Simulation summary

SrMnF₅ [#15] was studied in r2SCAN+U, where its mean net atomic charge of Sr from Bader analysis equals 1.75 e, its mean net atomic charge of Mn from Bader analysis equals 2.06 e and its mean net atomic charge of F from Bader analysis equals -0.76 e.

Sr₂PuVO₆ [#14] was studied in r2SCAN+U, where its distance between the nearest vanadium and oxygen atoms equals 1.88 Å, its distance between the nearest plutonium and oxygen atoms equals 2.18 Å and its distance between the nearest strontium and oxygen atoms equals 2.52 Å.

SrRuO3 [Cmmm] was studied in HSE06, where its size of the largest magnetic moment inside any ruthenium atomic sphere equals 0.74 Bohr magnetons and its size of the largest magnetic moment inside any oxygen atomic sphere equals 0.24 Bohr magnetons. In the lab, SrRuO3 (perovskite, Pnma) shows an ordered moment of 1.4 μB (for Ru, neutron diffraction).

Within r2SCAN, VMoB₃ [#63] is found to have a V 3d projected DOS at the Fermi level (states/eV per V atom) of 1.04, a Mo 4d projected DOS at the Fermi level (states/eV per Mo atom) of 0.65 and a B 2p projected DOS at the Fermi level (states/eV per B atom) of 0.063.

Within r2SCAN+rVV10 shifted to the HSE06 gap, HgAu₂S₂ [#12] is found to have a refractive index extrapolated to infinite wavelength of 2.71, an ε_inf of 7.33, an index of refraction at 589 nm of 2.95, an optical anisotropy Δn in the long-wavelength limit of 0.305, an optical anisotropy Δn (589 nm) of 0.436 and an absorption threshold for vertical transitions at α = 1 μm⁻¹ of 2.61 eV.

PdO₂ [#166] was studied in r2SCAN+rVV10 (remark: elastically unstable), where its elastic tensor component C11 equals 275 GPa, its elastic tensor component C12 equals 73.9 GPa, its elastic tensor component C13 equals 12.2 GPa, its elastic tensor component C33 equals 33.3 GPa, its elastic tensor component C44 equals -7.8 GPa and its elastic tensor component C14 equals 1.9 GPa.

K2Pb5Cl12 [C2/m] was studied in r2SCAN+rVV10, where its average volume of potassium atoms by Bader partitioning equals 20.2 Å3, its average volume of lead atoms by Bader partitioning equals 26.3 Å3 and its average volume of chlorine atoms by Bader partitioning equals 31.6 Å3.

Within r2SCAN, Zr₅H₈ [#87] is found to have a ΔHf of -0.58 eV/atom.

Within r2SCAN+U, MnAlCrO4 [Imma] is found to have a bulk modulus divided by modulus of rigidity of 2.40, a compressional wave velocity of 8.10 km/s, a transverse wave speed cT of 4.19 km/s, an average acoustic velocity of 4.69 km/s, a ΘD of 642 K and a minimum lattice contribution to the thermal conductivity of 1.9 W/m-K.

LiTaO₃ [#2] was studied in r2SCAN, where its electron DOS mass mde equals 10 mₑ, its electron effective density of states (Nc) at 300 K equals 8.3e+20 cm^-3, its energy separation between the two lowest conduction bands equals 0.32 eV, its hole effective mass mp* equals 2.0 mₑ, its hole density-of-states effective mass equals 5.0 mₑ and its valence band effective density of states Nv at 300 K equals 2.8e+20 cm^-3.

YAu₈Al₂ [#12] was studied in r2SCAN, where its total DOS at the Fermi energy calculated with SOC equals 0.27 per eV per atom.

V₃RuRh₄ [#38] was studied in r2SCAN, where its intraband plasma frequency equals 3.46 eV, its root-mean-square Fermi velocity equals 2.83 ×10⁵ m/s, its product of electrical resistivity ρ and carrier mean free path λ equals 13.1 ×10⁻¹⁶ Ω m², its plasma frequency along the direction where it is lowest equals 3.05 eV, its highest plasma frequency ωp in any direction equals 3.90 eV and its electrical resistivity times electron mean free path (ρ·λ) for transport along the best axis equals 10.5 ×10⁻¹⁶ Ω m².

Mg₂RhIn [#194] was studied in r2SCAN, where its interband ε2 at 3 eV equals 8.1 and its interband ε2 at 5 eV equals 4.9.

Within r2SCAN+U, Fr₂KMnF₆ [#139] is found to have a saturation magnetization of 0.24 T.

Rb₃KHg₂F₉ [#164] was studied in r2SCAN, where its potassium electric field gradient (Vzz) equals -1.49 ×10²¹ V/m², its EFG asymmetry (K) equals 0.00, its absolute value of the nuclear quadrupole coupling constant of potassium equals 2.17 MHz and its K NQR frequency ν_NQR (highest line) equals 1.09 MHz.

La₃Ru [#62] was studied in r2SCAN, where its ρλ product along the least favorable axis equals 37.1 ×10⁻¹⁶ Ω m².